near-interface oxygen vacancy in a-ZrO2/a-Al2O3, interface 2, depth 3.1 Å into a-Al2O3, 3 aluminum neighbors by r2SCAN meta-GGA (remark: one site in one model; a metastable level in HSE06; the same calculation in HSE06 missed its lab check) → E_t − E_v (+1/0), a-ZrO2 3.11 eV